- non-crystalline In-Ga oxide of metal composition In:Ga = 1:5, Ga atom (with a share of the trapped electrons; neighbours O at 1.86, 1.90 and 1.96 Å; nearest metal Ga at 2.62 Å; 1.41 Å from the defect) at an O vacancy (charge 0; the missing O was bonded to 1 In and 2 Ga; nearest metals Ga at 1.3 Å, Ga at 1.4 Å, In at 2.6 Å, Ga at 3.3 Å and In at 3.7 Å): HSE06 ΔSCF on r²SCAN geometries (remark: not checked against measurements; a learned potential made the glass) core-electron binding energy shift ΔCEBE of Ga 2p from the Ga mean in the defect-free film -0.66 eV
- amorphous indium gallium zinc oxide with an atomic ratio of In:Ga:Zn = 1:4:1, Ga atom (neighbours O at 1.89, 1.93, 2.02 and 2.05 Å; H at 1.56 Å; nearest metal Ga at 3.01 Å; 1.56 Å from the defect) at interstitial H (charge -1; as H on metal; nearest metals Ga at 1.6 Å, Zn at 2.7 Å, Ga at 3.1 Å, Ga at 3.2 Å and Zn at 3.3 Å): HSE06 ΔSCF on r²SCAN geometries (remark: not checked against measurements; a learned potential made the glass; usually not the lowest form at this charge; without the cell's charged background, about 0.2 eV higher per unit of positive charge) core-electron binding energy shift ΔCEBE of Ga 2p from the Ga mean in the defect-free film -0.79 eV
- Al$_{2}$O$_{3}$/GaN(0001), Ga atom (bonded to 1 O at 1.93 Å and 3 N at 1.93 to 1.95 Å; bonded to the added O; 1.6 Å into the GaN from the interface at the N face (000-1) of GaN) at an N dangling bond (backed by three Ga) with O in place of the N (charge 0; 1.2 Å into the GaN from the interface at the N face (000-1) of GaN) in a stack: PBEsol ΔSCF on HSE06 geometries (remark: atoms' shifts narrowly missed their lab check; one small model of the interface; the glass has partly ordered) Ga 2p core-level shift relative to the same atom in the defect-free structure 0.16 eV, initial-state component of the Ga 2p CLS vs. the same atom in the defect-free cell 0.06 eV, screening part of the defect-induced Ga 2p core-level shift (same atom, with vs. without the defect) 0.10 eV
- amorphous Al2O3 on amorphous In3GaZn2O8, Ga atom (bonded to 5 O at 1.85 to 2.14 Å; 3.0 Å from the defect's centre; 6.2 Å into the amorphous In3GaZn2O8 from the interface) at an O vacancy (charge +2; 6.8 Å into the amorphous In3GaZn2O8 from the interface) in a stack: PBEsol ΔSCF on HSE06 geometries (remark: atoms' shifts narrowly missed their lab check; one small model of the interface; includes a wider rearrangement of the stack; an unsure alignment) Ga 2p binding energy shift relative to the average inside the defect-free amorphous In$_{3}$GaZn$_{2}$O$_{8}$ 0.13 eV, Ga 2p core-level shift in the initial-state approximation, relative to the average for atoms inside the amorphous In$_{3}$GaZn$_{2}$O$_{8}$ in the absence of the defect 0.16 eV, screening contribution to the Ga 2p binding-energy shift with respect to the average inside the a-In$_{3}$GaZn$_{2}$O$_{8}$ without the defect -0.03 eV
- zinc-blende GaAs [F-43m], As on Ga's site next to Si on Ga's site, charge +1, atom: Ga with 4 As at 2.43 to 2.49 Å, 4.0 Å from the defect: HSE06 ΔSCF on r²SCAN geometries (remark: such values missed their lab check, which had only other elements; one k-point can split like atoms by about 0.3 eV) Ga 2p binding energy shift with respect to the pristine bulk 0.35 eV
- zinc-blende gallium phosphide [F$\bar{4}$3m], complex formed by oxygen on the phosphorus site and oxygen on the phosphorus site, charge +2, atom: Ga with 2 O at 1.98 Å and 2 P at 2.43 Å, 2.0 Å from the defect: HSE06 ΔSCF on r²SCAN geometries (remark: such values missed their lab check, which had only other elements; one k-point can split like atoms by about 0.3 eV) Ga 2p binding energy shift with respect to the pristine bulk 1.35 eV
- non-crystalline Ga-Zn oxide of metal composition Ga:Zn = 5:1, Ga atom (with a share of the trapped electrons; neighbours O at 1.91, 1.92 and 1.98 Å; nearest metal Ga at 2.60 Å; 1.38 Å from the defect) at an O vacancy (charge 0; the missing O was bonded to 3 Ga; nearest metals Ga at 1.4 Å, Ga at 1.6 Å, Ga at 2.0 Å, Ga at 2.8 Å and Zn at 3.1 Å): LAK ΔSCF on r²SCAN geometries (remark: not checked against measurements; a learned potential made the glass) core-electron binding energy shift ΔCEBE of Ga 2p from the Ga mean in the defect-free film -0.57 eV
- CuAu-type In$_{0.5}$Ga$_{0.5}$As, silver on the gallium site, In and Ga in alternate (001) planes (the real alloy is mostly random), charge -2, atom: Ga with 4 As at 2.41 to 2.50 Å, 4.2 Å from the defect: HSE06 ΔSCF on r²SCAN geometries (remark: such values missed their lab check, which had only other elements; one k-point can split like atoms by about 0.3 eV) Ga 2p binding energy shift with respect to the pristine bulk -0.56 eV
- non-crystalline In-Ga oxide of metal composition In:Ga = 1:2, Ga atom (neighbours O at 1.82, 1.86 and 1.86 Å; H at 1.61 Å; nearest metal Ga at 3.02 Å; 1.61 Å from the defect) at an O vacancy holding one H (charge -1; as H on metal; the missing O was bonded to 3 Ga; nearest metals Ga at 1.9 Å, Ga at 2.1 Å, Ga at 2.4 Å, Ga at 2.7 Å and Ga at 3.4 Å): r²SCAN ΔSCF (remark: not checked against measurements; a learned potential made the glass; it may ionize in a larger cell; metals trap two of the electrons, and in HSE06 such forms are almost never as stable as charge +1; without the cell's charged background, about 0.2 eV higher per unit of positive charge) core-electron binding energy shift ΔCEBE of Ga 2p from the Ga mean in the defect-free film -0.04 eV
- Si$_{3}$N$_{4}$/Al$_{0.25}$Ga$_{0.75}$N system (polar Al$_{0.25}$Ga$_{0.75}$N orientations), Ga atom (bonded to 3 N at 1.85 to 1.99 Å; 1.9 Å from the defect's centre; 1.4 Å into the Al0.25Ga0.75N from the interface at the N face (000-1) of Al0.25Ga0.75N) at an N vacancy (charge +1; 0.8 Å into the Al0.25Ga0.75N from the interface at the N face (000-1) of Al0.25Ga0.75N) in a stack: PBEsol ΔSCF on HSE06 geometries (remark: atoms' shifts narrowly missed their lab check; one small model of the interface) Ga 2p core-level shift relative to the same atom in the defect-free structure 0.44 eV, initial-state component of the Ga 2p CLS vs. the same atom in the defect-free cell 0.83 eV, screening part of the defect-induced Ga 2p core-level shift (same atom, with vs. without the defect) -0.39 eV
- amorphous indium gallium zinc oxide with an atomic ratio of In:Ga:Zn = 4:1:1, Ga atom (with a share of the trapped electrons; neighbours O at 1.88, 1.88 and 1.90 Å; nearest metal In at 2.68 Å; 1.61 Å from the defect) at an O vacancy holding one H (charge -1; as H on metal; the missing O was bonded to 1 In and 2 Ga; nearest metals Ga at 1.6 Å, In at 1.7 Å, Ga at 2.1 Å, In at 3.5 Å and In at 3.6 Å): r²SCAN ΔSCF (remark: not checked against measurements; a learned potential made the glass; it may ionize in a larger cell; metals trap two of the electrons, and in HSE06 such forms are almost never as stable as charge +1; without the cell's charged background, about 0.2 eV higher per unit of positive charge) core-electron binding energy shift ΔCEBE of Ga 2p from the Ga mean in the defect-free film -0.56 eV
- amorphous In-Ga-Zn oxide (In:Ga:Zn = 2:3:1), Ga atom (neighbours O at 1.84, 1.90 and 1.91 Å; H at 1.53 Å; nearest metal Ga at 2.87 Å; 1.53 Å from the defect) at an O vacancy with one H 3.9 Å away (charge -1; as H on metal; the missing O was bonded to 1 In, 2 Ga and 1 Zn; the metals nearest to the vacant site are Zn at 1.5 Å, Ga at 1.8 Å, Ga at 2.1 Å, Zn at 2.6 Å and In at 3.6 Å): HSE06 ΔSCF on r²SCAN geometries (remark: not checked against measurements; a learned potential made the glass; metals trap two of the electrons, and in HSE06 such forms are almost never as stable as charge +1; without the cell's charged background, about 0.2 eV higher per unit of positive charge) core-electron binding energy shift ΔCEBE of Ga 2p from the Ga mean in the defect-free film -0.05 eV
- amorphous indium gallium zinc oxide with an atomic ratio of In:Ga:Zn = 2:1:1, Ga atom (with a share of the trapped electrons; neighbours O at 1.84, 1.96 and 2.04 Å; nearest metal In at 2.66 Å; 1.62 Å from the defect) at an O vacancy with one H 3.4 Å away (charge -1; as H on metal; the missing O was bonded to 3 In and 1 Zn; the metals nearest to the vacant site are Ga at 1.6 Å, In at 1.7 Å, In at 2.4 Å, Zn at 3.0 Å and In at 3.6 Å): HSE06 ΔSCF on r²SCAN geometries (remark: not checked against measurements; a learned potential made the glass; metals trap two of the electrons, and in HSE06 such forms are almost never as stable as charge +1; without the cell's charged background, about 0.2 eV higher per unit of positive charge) core-electron binding energy shift ΔCEBE of Ga 2p from the Ga mean in the defect-free film -0.33 eV
- amorphous In-Ga-Zn oxide (In:Ga:Zn = 1:1:2), Ga atom (with a share of the trapped electrons; neighbours O at 1.87, 1.93 and 1.93 Å; nearest metal Zn at 2.58 Å; 1.62 Å from the defect) at an O vacancy (charge 0; the missing O was bonded to 1 Ga and 2 Zn; nearest metals Zn at 1.6 Å, Ga at 1.6 Å, Zn at 2.1 Å, Zn at 3.3 Å and Ga at 3.3 Å): LAK ΔSCF on r²SCAN geometries (remark: not checked against measurements; a learned potential made the glass; includes a lasting rearrangement of the glass) core-electron binding energy shift ΔCEBE of Ga 2p from the Ga mean in the defect-free film -0.52 eV
- all-amorphous Al$_{2}$O$_{3}$-on-InGaZn$_{4}$O$_{7}$ stack, Ga atom (bonded to 4 O at 1.83 to 1.90 Å; 3.0 Å from the defect's centre; 3.5 Å into the amorphous InGaZn4O7 from the interface) at an O vacancy (charge +2; 1.0 Å into the amorphous InGaZn4O7 from the interface) in a stack: HSE06 ΔSCF (remark: atoms' shifts narrowly missed their lab check; one small model of the interface; includes a wider rearrangement of the stack) Ga 2p core-level shift relative to the same atom in the defect-free structure 0.01 eV
- β-phase Ga$_{2}$O$_{3}$($\bar{2}$01) with an amorphous Al$_{2}$O$_{3}$ overlayer, Ga atom (bonded to 4 O at 1.82 to 1.89 Å; 3.3 Å from the defect's centre; 0.5 Å into the amorphous Al2O3 from the interface) at an O vacancy with added 2 H (charge +4; 2.5 Å into the β-Ga2O3 from the interface) in a stack: r²SCAN ΔSCF on HSE06 geometries (remark: atoms' shifts narrowly missed their lab check; one small model of the interface; the glass has partly ordered; includes a wider rearrangement of the stack; atoms move off their sites; the passivant doesn't stay bonded at the defect; includes this model's interface dipole) Ga 2p core-level shift relative to the mean line in defect-free β-Ga$_{2}$O$_{3}$ 1.38 eV
- gallium antimonide-I, silicon on the antimony site, charge -1, atom: Ga with 1 Si at 2.43 Å and 3 Sb at 2.68 to 2.69 Å, 2.4 Å from the defect: r²SCAN ΔSCF (remark: such values missed their lab check, which had only other elements; one k-point can split like atoms by about 0.3 eV) Ga 2p binding energy shift with respect to the pristine bulk -0.40 eV, initial-state contribution to the Ga 2p core-level shift relative to the perfect crystal -0.40 eV, screening contribution to the Ga 2p binding-energy shift with respect to the pristine crystal 0.00 eV
- fully strained Al$_{0.25}$Ga$_{0.75}$N epilayer on GaN(0001), Ga atom (bonded to 1 H at 1.82 Å and 4 N at 1.97 to 2.03 Å; bonded to the added H; 1.6 Å into the GaN from the interface at the N face (000-1) of GaN) at interstitial H (charge -1; 2.3 Å into the GaN from the interface at the N face (000-1) of GaN) in a stack: HSE06 ΔSCF (remark: atoms' shifts narrowly missed their lab check; one small model of the interface; the alloy is an ordered stand-in) Ga 2p core-level shift relative to the same atom in the defect-free structure -0.71 eV
- non-crystalline Ga-Zn oxide of metal composition Ga:Zn = 2:1, Ga atom (neighbours O at 1.82, 1.83, 1.88 and 1.89 Å; nearest metal Zn at 2.85 Å; 3.8 Å from the defect) at interstitial H (charge +1; as a hydroxyl; nearest metals Ga at 2.3 Å, Zn at 2.6 Å, Zn at 2.6 Å, Ga at 3.0 Å and Zn at 3.3 Å): LAK ΔSCF on r²SCAN geometries (remark: not checked against measurements; a learned potential made the glass; without the cell's charged background, about 0.2 eV higher per unit of positive charge) core-electron binding energy shift ΔCEBE of Ga 2p from the Ga mean in the defect-free film 0.31 eV
- wurtzite AlN [P63mc], Ga on Al's site next to Mg on Al's site, charge -1, atom: Ga with 4 N at 1.91 to 1.96 Å, part of the defect: HSE06 ΔSCF on r²SCAN geometries (remark: such values missed their lab check, which had only other elements) Ga 2p core-level shift with respect to Ga_Al in the 0 charge state -0.59 eV
- SiO$_{2}$/Al$_{0.25}$Ga$_{0.75}$N system (polar Al$_{0.25}$Ga$_{0.75}$N orientations), Ga atom (bonded to 1 O at 1.90 Å and 3 N at 1.91 to 1.94 Å; bonded to the added O; 1.4 Å into the Al0.25Ga0.75N from the interface at the N face (000-1) of Al0.25Ga0.75N) at an N dangling bond (backed by two Ga and one Al) with O in place of the N (charge 0; 1.1 Å into the Al0.25Ga0.75N from the interface at the N face (000-1) of Al0.25Ga0.75N) in a stack: r²SCAN ΔSCF on HSE06 geometries (remark: atoms' shifts narrowly missed their lab check; one small model of the interface) Ga 2p core-level shift relative to the mean binding energy inside defect-free Al$_{0.25}$Ga$_{0.75}$N 0.58 eV
- 4H-SiC [P63mc], Ga on Si's site next to O on C's site, 4H polytype, charge -1, on the C site with 4 Si at 1.89 Å and the Si site with 4 C at 1.89 to 1.90 Å, atom: Ga with 3 C at 1.98 to 2.08 Å and 1 O at 2.25 Å, part of the defect: r²SCAN ΔSCF (remark: such values missed their lab check, which had only other elements) Ga 2p core-level shift with respect to Ga_Si in the -1 charge state 0.10 eV, Ga 2p initial-state CLS vs. Ga_Si (q = -1) 0.27 eV, core-hole screening contribution to the Ga 2p binding-energy shift with respect to substitutional Ga_Si with charge -1 -0.17 eV
- non-crystalline Ga-Zn oxide of metal composition Ga:Zn = 1:1, Ga atom (with a share of the trapped electrons; neighbours O at 1.83, 1.99 and 1.99 Å; nearest metal Zn at 2.52 Å; 3.05 Å from the defect) at interstitial H (charge -1; as a hydroxyl; nearest metals Zn at 2.3 Å, Zn at 2.5 Å, Zn at 2.6 Å, Zn at 2.6 Å and Ga at 2.8 Å): HSE06 ΔSCF on r²SCAN geometries (remark: not checked against measurements; a learned potential made the glass; metals trap two of the electrons; without the cell's charged background, about 0.2 eV higher per unit of positive charge) core-electron binding energy shift ΔCEBE of Ga 2p from the Ga mean in the defect-free film -0.67 eV
- hexagonal gallium nitride, lead on the gallium site, charge -1, atom: Ga with 4 N at 1.89 to 1.97 Å, 3.3 Å from the defect: PBEsol ΔSCF on r²SCAN geometries (remark: such values missed their lab check, which had only other elements) Ga 2p binding energy shift with respect to the pristine bulk -0.47 eV